DFT results

Ti3Cu2Al2 (I4mm), -3% biaxial strain in the (001) plane
functional: DFT (r2SCAN)
lattice strain perpendicular to the (001) planes: 3.614 %

Ta2NbCN2 (Amm2)
functional: DFT-PBE
enthalpy of formation: -0.91 eV/atom

ScBN2 (P3m1), on the lattice of AlBN2
functional: LAK
calculated band-gap energy: 2.59 eV

ordered Sn0.5Ge0.5Se0.75Te0.25 (Pm), +0.8% uniaxial strain along [010]
functional: GLLB-SC
calculated minimum vertical band gap: 0.895 eV